With DFT-r2SCAN, we obtain for hexagonal Tm6CoBi2 (space group P-62m, hexagonal) a ρ of 10.42 g/cm³, a formation energy with respect to competing phases of 12 meV/atom and a Fermi-level density of states of 0.47 per eV per atom.
With DFT-r2SCAN, we obtain for brownmillerite Sr2In2O5 (space group Ima2, orthorhombic) a modulus of rigidity (G) of 46 GPa and a Young's modulus of 121 GPa.
With DFT-r2SCAN, we obtain for Ba2(O2)F2 (space group C2/m) a mean atomic volume of 18.0 Å3/atom.
Calculations on FeSiB (space group C2/m) with DFT-r2SCAN yield a width of the spectral range with hyperbolic behavior of 0.00 eV, a metric chroma (C*) of 2, a perceptual lightness L* of 76, a CIELAB red–green component of 0.00, a color coordinate b* of 1.4 and a minimum plasma frequency over polarization directions of 0.78 eV.
With r²SCAN0, we obtain for cubic Ba2LuSbO6 (space group Fm-3m, cubic) a static dielectric constant of 18.5.
Calculations on MgBr2 (space group P-3m1) with r²SCAN+U yield a mean atomic volume of 28.0 Å3/atom.
Calculations on trigonal Li2HfAs2 (space group P-3m1, trigonal) with r²SCAN+rVV10 yield a current spin polarization (I_maj − I_min)/(I_maj + I_min) of 0.00 %, an rms group velocity of electrons at the Fermi energy of 3.64 10⁵ m/s, a smallest principal plasma frequency of 0.47 eV, a resistivity–mean free path product of 224.0 10⁻¹⁶ Ω m², a minimum ρλ over the transport axes of 172.6 10⁻¹⁶ Ω m² and a resistivity–mean free path product along the least favorable axis of 553.9 10⁻¹⁶ Ω m².
Calculations on monoclinic AgGaTeS(010) surface (space group Cc, monoclinic) with r²SCAN+rVV10 yield an ionisation energy of 5.67 eV.
With self-consistent phonons (a learned potential corrected by r²SCAN, on DFT's structure as the potential relaxed it when warm), we obtain for ScCoSi (space group Pnma) (temperature: 300) a static frequency of the softest supercell mode at 300 K from SCPH with an r2SCAN-corrected MLIP of 90 1/cm, a SCPH static frequency of the lowest cell-doubling phonon at 300 K with an r2SCAN-corrected MLIP of 90 1/cm, a static-limit frequency of the softest q = 0 optical phonon at 300 K from SCPH with a machine-learned force field corrected to r²SCAN of 147 1/cm, an anharmonicity score σ^A with quantum zero-point fluctuations at 300 K from SCPH using an r2SCAN-corrected machine-learned potential of 0.17, a SCPH volume V at T = 300 K with an interatomic potential corrected to the r2SCAN level of 14.54 Å3/atom and a vibrational free energy at 300 K from SCPH with an r2SCAN-corrected potential of 15.4 meV/atom.
Calculations on NaCl-type yttrium monobismuthide with DFT-r2SCAN yield a modulus of rigidity (G) of 36 GPa and a Young's modulus of 90 GPa.
With DFT-r2SCAN, we obtain for monoclinic Hg2ZnS3(33-1) surface (space group Cc, monoclinic) an E_surf of 0.33 J/m^2.
With r²SCAN+rVV10, without spin-orbit coupling, over all directions, we obtain for rhombohedral CdClF (space group R-3m, rhombohedral) an effective mass of electrons of 0.41 m_0.
Calculations on tetragonal Na2InBi5 (space group I4/mmm, tetragonal) with r²SCAN+rVV10 yield a formation energy from the elements of -0.14 eV/atom.
With DFT-r2SCAN, we obtain for B2 ScMg(210) surface (space group Pm-3m, cubic) a workfunction of 3.47 eV.
Calculations on tetragonal HfMoAl6(101) surface (space group P4/mmm, tetragonal) with DFT-r2SCAN yield a workfunction of 4.25 eV.
Calculations on orthorhombic ZrPd2Cu (space group Pmmn, orthorhombic) (spin-orbit: if heavy) with DFT-r2SCAN yield an α²F-weighted log-average phonon energy from r2SCAN, including any correction for SOC of 15.2 meV and a λ⟨ω²⟩ of 66 meV².